{"compound": "MoWS2Se2", "space_group": "P-6m2", "method": "PBE+D3(BJ)", "crystal density [g cm⁻³]": 7.521, "mean nearest-neighbour distance [Å]": 2.469, "lattice parameter a [Å]": 3.213, "unit-cell parameter c [Å]": 12.40, "average distance from the Mo site to its 6 nearest neighbors [Å]": 2.414}
{"compound": "Fe4S3Te", "space_group": "P4mm", "method": "PBE+D3(BJ)", "formation enthalpy [eV/atom]": -0.45}
{"compound": "LiMgBO3", "space_group": "C2/c", "method": "DFT-PBEsol", "volume per atom [Å³/atom]": 9.0}
{"compound": "Bi2TiCoO6", "space_group": "Fm-3m", "method": "SevenNet-l3i5 (machine-learned potential)", "lowest optical phonon frequency at Γ (imaginary shown as negative) [cm-1]": -281.1}